First-principles data

HSEsol+SOC run on CdHg3O4 (space group Pm), +2% biaxial strain in the (010) plane, other dimensions held finished: computed minimum direct band gap = 2.051 eV
rVV10 run on HfVS2Te2 (space group P-6m2, No. 187), in the HfMoS2Te2 lattice finished: near-Fermi-level density of states (DOS, window half-width ≈ 0.2 eV) = 0.497 states/eV per atom, spin polarization P close to the Fermi level = 13.51 %, maximum spin magnetic moment on a single atom = 0.979 Bohr magnetons